Simulation summary

| compound | case | method | remark | ¹⁷O quadrupolar coupling constant C_Q [MHz] |
|---|---|---|---|---|
| reduced-density amorphous InGaZnO4 (ρ = 5.24 g cm⁻³) | O atom (bonded to 1 Ga and 3 Zn; 3.41 Å from the defect) at an O vacancy (charge 0; the missing O was bonded to 2 Ga and 1 Zn; nearest metals Ga at 1.4 Å, Ga at 1.6 Å, Zn at 2.2 Å, Ga at 3.3 Å and In at 3.3 Å) | HSE06 on r2SCAN geometries | such values missed their lab check; a learned potential made the glass | 2.34 |